## c-indium oxide, indium-site zirconium complexed with an indium vacancy, charge -1, spin 1/2, on the In site with 6 O at a mean 2.18 Å and the In site with 6 O at a mean 2.19 Å, about C1 symmetry, nucleus: O with 3 In at 2.16 to 2.30 Å, with the most spin
HSE results
remark: this charge is never the stable one
smallest-magnitude principal value of the ¹⁷O hyperfine tensor: 84.1 MHz
¹⁷O HFC principal value Aii (second largest in magnitude): 84.7 MHz
largest-magnitude principal value of the ¹⁷O hyperfine tensor: -302 MHz
core-polarisation term of the isotropic ¹⁷O HFCC: 111 MHz

## reaction H2O2* → 2 OH* on Ir(111) precovered with 2.5 Me-amd per nm², 1.61 nm² cell, Me-amd: N,N'-dimethylacetamidinate
optB88-vdW//rev-vdW-DF2 results
remark: not checked against measurements
ΔEr (each adsorbed species calculated separately): -2.25 eV